Simulation summary

HgSO4 [Pmn21], (100) surface, 6.6 Å film | PBEsol | average nearest-neighbour interatomic distance: 1.605 Å | z_max − z_min of the slab's atomic positions: 5.436 Å | closest atom–atom distance: 1.476 Å
AlN [F-43m], (110) surface, 9.3 Å film | r2SCAN | surface energy σ: 2.52 J/m²
tetragonal scheelite BiVO4 [I41/a], (001) surface, 8.7 Å film | PBE | electron affinity χ: 5.28 eV
Ge2BiSb3Te8 [P1], neutral Te monovacancy (VTe) (site 1 of 8), 28-atom cell | PBEsol | mean outward relaxation of the nearest neighbours around the defect: -0.046 Å | maximum host-atom displacement Δr_max: 0.596 Å
SnVSe4 [P2/m], Br replacing Se (Br(Se)) (next to 2 Sn and 1 V), 6.25% Br | rev-vdW-DF2 (remark: doubtful: the cells may differ in a second way, such as a distortion that only some of them made, so their differences needn't come from the stated change) | a-axis length: 5.887 Å | lattice constant b: 3.632 Å | lattice constant c: 6.706 Å | change in cell volume per atom: 3.358 %
AgAu5 [C2/m], (100) surface plane, 14.3 Å film | EAM (force field) | surface energy σ: 1.00 J/m²
Zn3SSe2 [P3m1], neutral interstitial Cu atom (Cu(i)), 24-atom cell, from the pure elements | rev-vdW-DF2 (remark: doubtful: it includes the strain energy of another functional's geometry) | formation energy E_f: 2.43 eV
cubic magnesium silicide, (110) surface plane, 11.2 Å film | HSE06 | computed Eg (direct): 0.950 eV [observed: bulk Mg2Si (Fm-3m): smallest direct gap 2.17 eV]
ordered GaTe0.5S0.5 [P-6m2], neutral Ga on the S site (GaS), under +1.5% of biaxial strain in the (0001) plane (on the ordered crystal's own axes), 32-atom cell | PBE+D3(BJ) (remark: doubtful: the moment doesn't fit the electron count, so bands are partly filled on this k-mesh) | total spin moment ms of the cell: 0.777 Bohr magnetons | maximum atom-resolved spin moment: 0.103 Bohr magnetons
Fe2CoPd [P4/mmm], (110) surface, 3.9 Å film | PBE | magnetic moment per atom: 2.00 μB per atom
cadmium sulfide [Imm2], Mn replacing Cd (MnCd), under -1% of biaxial strain in the (110) plane, 1 in 16 | PBEsol (remark: doubtful) | energy of substitution: 0.44 eV
Al2GaIn2N5 [R3m], neutral Al on the In site (AlIn) (site 1 of 2), 30-atom cell, from the pure elements | PBEsol | formation energy E_f: -3.32 eV
orthorhombic tridymite (SiO2) [C2221], (110) surface, 13.2 Å film | HSE06@PBE | computed VBM–CBM gap: 3.54 eV [observed: bulk SiO2 (phase not stated): band gap 9.0 eV (indirect)]
indium arsenide, (110)-oriented film, about 11 Å thick, with Sb for the outermost As | HSE06 | computed VBM–CBM gap: 0.99 eV
Hf2LaKO6 [I-42m], (100) surface plane, 11.4 Å film | r²SCAN+D3(BJ) | surface energy σ: 1.47 J/m²
TiSi3C4 [P3m1] | PBEsol | mean atomic volume: 11.0 Å³/atom
D019 YAl3 [P63/mmc] | r2SCAN | electronic DOS in a window of about ±0.4 eV centered on the Fermi energy: 0.314 states/eV per atom
CaCu5-type lanthanum pentanickel [P6/mmm], K replacing La (KLa), 16.7% K | PBEsol | a-axis length: 4.924 Å | lattice constant c: 3.910 Å | average nearest-neighbor distance at the 18-coordinate dopant site: 3.065 Å | change in cell volume per atom: 0.166 %
SnSi2Ge3 [Imm2] | LDA | E_form: 0.04 eV/atom
iron platinum, (110)-oriented film, about 8 Å thick, with Ni for the outermost Fe | vdW-DF-cx | magnetic moment per atom: 1.12 μB per atom
WMoTe4 [Cm], sheet, 1 layer | HSE06@PBE | computed Eg (direct): 1.674 eV
ordered Sc0.6In0.4N [C2/m] | r2SCAN | mean atomic volume: 11.9 Å³/atom
B3P2Sb [I-4m2] | PBEsol | mean atomic volume: 13.5 Å³/atom
WTaN2 [P-6m2], (11-20) surface plane, 4.4 Å film | PBE | workfunction: 4.05 eV
MgZnO2 [R-3m], (11-20) surface, 4.6 Å film | PBE+D3(BJ) | electron affinity χ: 4.12 eV
ilmenite-type lithium niobate [R-3], (0001) surface plane, 14.2 Å film | PBEsol | average nearest-neighbour interatomic distance: 1.922 Å | z_max − z_min of the slab's atomic positions: 12.45 Å | closest atom–atom distance: 1.882 Å
La3YO6 [P3m1], (11-20) surface, 3.8 Å film | PBE | ionisation energy: 4.09 eV
HfGeSi2O8 [I-4m2] | PBEsol | E_form: -2.52 eV/atom
GeSi2N4 [Cc], neutral Si on the Ge site (SiGe), 28-atom cell, from the pure elements | PBE (remark: doubtful: it includes the strain energy of another functional's geometry) | formation energy E_f: -2.59 eV
SiSn [Amm2], (010) surface, 12.7 Å film, hydrogen-capped | PBEsol | film thickness t between the outermost non-hydrogen atom centers: 12.59 Å | closest contact distance among atoms other than hydrogen: 2.349 Å
ZrHfN2I2 [R3m], neutral interstitial Cu atom (Cu(i)), 24-atom cell | r2SCAN (remark: doubtful: the moment doesn't fit the electron count, so bands are partly filled on this k-mesh) | total spin moment ms of the cell: 0.556 Bohr magnetons | maximum atom-resolved spin moment: 0.066 Bohr magnetons
scheelite thorium germanate, (001) surface plane, 14.3 Å film | HSE06 | computed Eg (direct): 5.626 eV